hybrid DFT (HSE06) run on tetragonal S1 Se2 Te2 Zn5 [I4mm] finished: density of states within about 0.2 eV of the Fermi level = 0.130 states/eV per atom
DFT-PBEsol run on triclinic Ag1 In1 Se1 Sn1 Te3 [P1] finished: lowest optical phonon at the zone centre (negative if imaginary) = 41.21 cm⁻¹